Computed values

At the DFT-r2SCAN level, GaNb3 (P4/mmm, #123) shows a magnetization M of 0.0 μ_B/atom.

According to DFT-r2SCAN, Al3TiN4 (Pmn21) has a volume of 11 Å³/atom.

At the DFT-r2SCAN level, CdMg2S3(131) (C2/m, #12) shows a surface energy γ of 0.5 J/m2.

At the DFT-r2SCAN level, Ti3Pd5In (P4/nmm) shows a heat of formation of -0.6 eV/atom.

At the r2SCAN+rVV10 level, F5KSb (P1, #1) shows a volume of 16 Å³/atom.

At the DFT-PBEsol level, hexagonal close-packed magnesium shows a magnetization M of 0.0 μ_B/atom.

At the DFT-r2SCAN level, La2MgTiO6 (P21/c) shows a mass per unit volume of 6.06 g/cm³ and a cohesive energy of 6.70 eV/atom.

According to r2SCAN+rVV10, STe2 (C2, #5) has a modulus of rigidity (G) of 13 GPa and an E-modulus of 33 GPa.

According to DFT-r2SCAN, HfNi3(116) (I4/mmm, #139) (spin polarization neglected) has a work function φ of 4.4 eV.

According to the study of a defect in HSE06 (with r2SCAN+rVV10's lattice and size correction), a S monovacancy (VS) in SSiTe (P-1, #2) has a defect acceptor ionization energy E_A − E_V calculated with HSE06 of 2.43 eV and an energy distance from the anion vacancy's deepest charge transition level to the closer band edge with the HSE06 hybrid functional of 0.11 eV.

According to r2SCAN+rVV10, interstitial H in Pt3In4Sn (R-3m) has a net spin moment change of the simulation cell after inserting one hydrogen atom of 0.00 μB.

At the DFT-r2SCAN level, Na2S·5H2O(010) (Cmcm, #63) shows a surface energy γ of 0.4 J/m2.

At the r2SCAN+rVV10 level, CaC2S2O6F6 (R-3) shows a volume of 15 Å³/atom.

According to DFT-r2SCAN, Ra4TiO6 (Amm2) has a mass per unit volume of 8.27 g/cm³, an E_compound − E_competing phases of 65 meV/atom and a cohesive energy of 5.40 eV/atom.

At the DFT-r2SCAN level, the (10-11) surface of NiAs-type PtSb (P63/mmc) shows a work function φ of 4.8 eV.

At the r2SCAN+rVV10 level, ordered Cd0.75Zn0.25O (R32, #155) shows a bulk modulus B_0 of 94 GPa.

At the r2SCAN+rVV10 level, NaSb2Sn2 (R-3m, #166) shows a heat of formation of -0.2 eV/atom.

At the DFT-r2SCAN level, C4NTi4W (Cmcm, #63) shows a modulus of rigidity (G) of 218 GPa and an E-modulus of 526 GPa.

According to r2SCAN+U, Ca7Cu8NiO16 (Fmm2, #42) has a volume of 12 Å³/atom.

At the DFT-r2SCAN level, Ga2GeP4Zn (I-42m, #121) shows a mass per unit volume of 4.15 g/cm³, an E_compound − E_competing phases of 1 meV/atom and a cohesive energy of 3.48 eV/atom.

According to r2SCAN+rVV10, ordered Hf0.5Ti0.5S3 (Pm, #6) has a volume of 20 Å³/atom.

At the r2SCAN+rVV10 level, Br2CdCl3Tl3 (C2/m, #12) shows a magnetization M of 0.0 μ_B/atom.

At the DFT-r2SCAN level, AlCo6Ga2Ta3 (Immm, #71) shows a largest local moment of 1.17 μB, a magnetization of 0.45 T, a magnitude of the spin polarisation of the Fermi-level density of states of 100 % and a FM stabilisation energy against the most favourable competing order of 118 meV per magnetic atom.

At the DFT-HSE06 level, ScSiTe3 (P-1, #2) shows a calculated band-gap energy of 1.5 eV.